Calculated properties

compound  space group  system  functional  result
tungsten sulfide WS₂  -  W primary knock-on atom (PKA), 2H polytype, bonded to 6 S, 150-atom cell at 0 K, at r2SCAN+rVV10's lattice, kicked about 3° off [0001], 48° from pointing at a bonded neighbour, on a line that passes 0.2 Å from the S atom 4.7 Å ahead, one trajectory after a recoil of 15.7 eV  r²SCAN molecular dynamics  distance between the recoiling atom and its original site 10.93 fs into the recoil 0.43 Å; distance between the recoiling atom and its original site 13.96 fs into the recoil 0.54 Å; distance between the recoiling atom and its original site 20.58 fs into the recoil 0.76 Å; distance between the recoiling atom and its original site 28.28 fs into the recoil 0.97 Å; distance between the recoiling atom and its original site 45.9 fs into the recoil 1.36 Å; distance between the recoiling atom and its original site 61.82 fs into the recoil 1.64 Å
BN  -  B primary knock-on atom (PKA), hexagonal BN structure, bonded to 3 N, 192-atom cell at 0 K, at r2SCAN+rVV10's lattice, kicked along [-1 0.31 0.69 0.57], 47° from pointing at a bonded neighbour, on a line that passes 0.8 Å from the N atom 4.0 Å ahead, one trajectory after a recoil of 42.8 eV  r²SCAN molecular dynamics  distance between the recoiling atom and its original site 257.78 fs into the recoil 2.73 Å
hafnium oxide HfO₂  -  Hf primary knock-on atom (PKA), monoclinic baddeleyite structure, axes a < b < c, β = 99°, bonded to 7 O, 192-atom cell at 0 K, kicked about 3° off [-100], 46° from pointing at a bonded neighbour, on a line that passes 0.9 Å from the O atom 3.4 Å ahead, one trajectory after a recoil of 46.9 eV  r²SCAN molecular dynamics  distance between the recoiling atom and its original site 92.2 fs into the recoil 3.78 Å; distance between the recoiling atom and its original site 137.99 fs into the recoil 3.83 Å; distance between the recoiling atom and its original site 206.23 fs into the recoil 3.68 Å; distance between the recoiling atom and its original site 311.58 fs into the recoil 3.78 Å; distance between the recoiling atom and its original site 463.56 fs into the recoil 3.95 Å; distance between the recoiling atom and its original site 694.85 fs into the recoil 4.56 Å
aluminum nitride AlN  P6₃mc  Al primary knock-on atom (PKA), wurtzite structure, bonded to 4 N, 192-atom cell at 0 K, kicked along [-0.73 1 -0.27 -0.28], 43° from pointing at a bonded neighbour, on a line that passes 1.0 Å from the N atom 3.5 Å ahead, one trajectory after a recoil of 88.7 eV  r²SCAN molecular dynamics  distance between the recoiling atom and its original site 36.65 fs into the recoil 3.91 Å; distance between the recoiling atom and its original site 54.96 fs into the recoil 4.07 Å; distance between the recoiling atom and its original site 80.21 fs into the recoil 3.93 Å; distance between the recoiling atom and its original site 120.4 fs into the recoil 3.50 Å; distance between the recoiling atom and its original site 181.3 fs into the recoil 3.41 Å; distance between the recoiling atom and its original site 270.39 fs into the recoil 3.32 Å